DFT results

| crystal | symmetry | functional | remark | result |
|---|---|---|---|---|
| diamond-cubic Ge | No. 227 | PBEsol (partly with r2SCAN force constants) + 3- and 4-phonon and isotope scattering | not checked against measurements; the host's gap nearly or wholly closes in this functional | mean phonon scattering rate at 300 K (0.5 THz) 0.78 ns⁻¹; mean phonon scattering rate at 300 K (1 THz) 3.5 ns⁻¹; mean phonon scattering rate at 300 K (1.5 THz) 12 ns⁻¹; mean phonon scattering rate at 300 K (2 THz) 34 ns⁻¹; mean phonon scattering rate at 300 K (3 THz) 80 ns⁻¹; mean phonon scattering rate at 300 K (4 THz) 99 ns⁻¹ |
| rutile GeO2 | - | r2SCAN + 3- and 4-phonon and isotope scattering | not checked against measurements | mean phonon scattering rate at 300 K (1.5 THz) 12 ns⁻¹; mean phonon scattering rate at 300 K (2 THz) 23 ns⁻¹; mean phonon scattering rate at 300 K (3 THz) 47 ns⁻¹; mean phonon scattering rate at 300 K (4 THz) 78 ns⁻¹; mean phonon scattering rate at 300 K (6 THz) 200 ns⁻¹; mean phonon scattering rate at 300 K (8 THz) 260 ns⁻¹ |
| B3 AlP | - | r2SCAN + 3- and 4-phonon and isotope scattering | not checked against measurements | mean phonon scattering rate at 300 K (1 THz) 2.7 ns⁻¹; mean phonon scattering rate at 300 K (1.5 THz) 5.4 ns⁻¹; mean phonon scattering rate at 300 K (2 THz) 6.8 ns⁻¹; mean phonon scattering rate at 300 K (3 THz) 25 ns⁻¹; mean phonon scattering rate at 300 K (4 THz) 40 ns⁻¹; mean phonon scattering rate at 300 K (6 THz) 56 ns⁻¹ |
| zinc-blende GaP | - | PBEsol (partly with r2SCAN force constants) + 3- and 4-phonon and isotope scattering | not checked against measurements | mean phonon scattering rate at 300 K (0.5 THz) 0.69 ns⁻¹; mean phonon scattering rate at 300 K (1 THz) 3.6 ns⁻¹; mean phonon scattering rate at 300 K (1.5 THz) 3.5 ns⁻¹; mean phonon scattering rate at 300 K (2 THz) 5.6 ns⁻¹; mean phonon scattering rate at 300 K (3 THz) 32 ns⁻¹ |
| 3C-SiC | F-43m | HSE06 (partly with r2SCAN force constants) + 3- and 4-phonon and isotope scattering | not checked against measurements | mean phonon scattering rate at 300 K (2 THz) 1.7 ns⁻¹; mean phonon scattering rate at 300 K (3 THz) 9.5 ns⁻¹; mean phonon scattering rate at 300 K (4 THz) 7.1 ns⁻¹; mean phonon scattering rate at 300 K (6 THz) 22 ns⁻¹; mean phonon scattering rate at 300 K (8 THz) 28 ns⁻¹; mean phonon scattering rate at 300 K (12 THz) 91 ns⁻¹ |
| cubic BAs | - | r2SCAN + 3- and 4-phonon and isotope scattering | not checked against measurements | mean phonon scattering rate at 300 K (1.5 THz) 4.0 ns⁻¹; mean phonon scattering rate at 300 K (2 THz) 8.4 ns⁻¹; mean phonon scattering rate at 300 K (3 THz) 8.2 ns⁻¹; mean phonon scattering rate at 300 K (4 THz) 4.8 ns⁻¹; mean phonon scattering rate at 300 K (6 THz) 3.8 ns⁻¹; mean phonon scattering rate at 300 K (8 THz) 9.3 ns⁻¹ |